Calculated properties

We ran r2SCAN+rVV10 shifted to the HSE06 gap on RbAg2VS4 [Ama2] and found that its long-wavelength refractive index is 2.43, its clamped-ion dielectric permittivity ε(∞) is 5.88, its refractive index at 589 nm is 2.98, its optical birefringence (λ → ∞) is 0.116, its birefringence at a wavelength of 589 nm is 0.166 and its direct absorption onset at α = 1 μm⁻¹ is 2.10 eV. We ran r2SCAN on C3Sc2Ti2 [C2/m] and found that its electric field gradient (EFG) V_zz at scandium nuclei is -3.41 ×10²¹ V/m², its asymmetry parameter η of the Sc EFG tensor is 0.31, its unsigned quadrupole coupling constant (QCC) of Sc is 18.1 MHz, its frequency of the uppermost Sc NQR line is 3.85 MHz, its electric field gradient (EFG) V_zz at titanium nuclei is 5.08 ×10²¹ V/m² and its asymmetry parameter η of the Ti EFG tensor is 0.12. When Cu3Ir [P4/nmm] is calculated with r2SCAN, the average Bader volume per Ir atom is 14.9 Å³ and the average Bader volume per Cu atom is 11.4 Å³. We ran r2SCAN+rVV10 on Bi2Ge3Te6 [R-3m] and found that its n-type DOS effective mass is 1.2 m_0, its effective DOS N_c (T = 300 K) is 3.4e+19 cm^-3, its gap to the next-higher conduction band is 0.00 eV, its effective mass of a hole (m*_h) is 0.20 m_0, its valence-band density-of-states effective mass is 0.35 m_0 and its VB effective density of states at 300 K is 5.3e+18 cm^-3. We ran r2SCAN on CaLaPd4Sn2 [P-6m2] and found that its electronic DOS at the Fermi energy is 0.55 per eV per atom. We ran HSE06 on CrTiCl6 [C2/c] and found that its calculated E_gap is 2.42 eV. When GaPt3 [I4/mcm] is calculated with r2SCAN, the calculated E_gap is 0.00 eV. When Fe2Ni9Rh [P4/mmm] is calculated with r2SCAN, the average volume per atom is 11.1 Å³ per atom. We ran HSE06 on Cr2O7Si2 [C2/m] and found that its max. abs. magnetic moment per Cr atom (within atomic spheres) is 2.48 μ_B. We ran r2SCAN on ZrIrIn [Pnma] and found that its volume-normalised absorption cross-section of a small spherical particle in water over 400–700 nm is 13 μm²/μm³ and its volume-normalised absorption cross-section of a small spherical particle in water over 700–1350 nm is 4.8 μm²/μm³. We ran r2SCAN+rVV10 on O5V2 [P2_1/c] and found that its intralayer electron effective mass is 0.80 m_0, its n-type DOS effective mass is 1.3 m_0, its effective DOS N_c (T = 300 K) is 3.7e+19 cm^-3, its gap to the next-higher conduction band is 0.04 eV, its effective mass of a hole (m*_h) is 5.2 m_0 and its in-plane effective mass of holes is 4.3 m_0. We ran r2SCAN+U on Cs2UMo3O12 [P2/c] and found that its a-axis electron effective mass is 0.77 m_0, its effective electron mass along c* is 1.4 m_0 and its conduction-band effective mass along b is 2.7 m_0. When Ba3BiLaS6 [R-3c] is calculated with r2SCAN+rVV10, the unsigned quadrupole coupling constant (QCC) of La is 61.6 MHz, the frequency of the uppermost La NQR line is 13.2 MHz, the electric field gradient (EFG) V_zz at bismuth nuclei is -3.31 ×10²¹ V/m², the asymmetry parameter η of the Bi EFG tensor is 0.00, the unsigned quadrupole coupling constant (QCC) of Bi is 33.8 MHz and the frequency of the uppermost Bi NQR line is 5.63 MHz. We ran r2SCAN on TiTaMn2Rh2Al2 [P-4m2] and found that its site-resolved magnetic moment (Ti) is -0.06 μ_B. We ran r2SCAN+rVV10 on Bi4Ca3Ga2 [C2/c] and found that its barycentre of the filled part of the Bi 6p band referenced to the Fermi energy is -2.50 eV. When wilkmanite (Ni3Se4) is calculated with r2SCAN, the 450 nm reflectance is 51 %, the 550 nm reflectance is 60 %, the 633 nm reflectance is 64 % and the 650 nm reflectance is 64 %.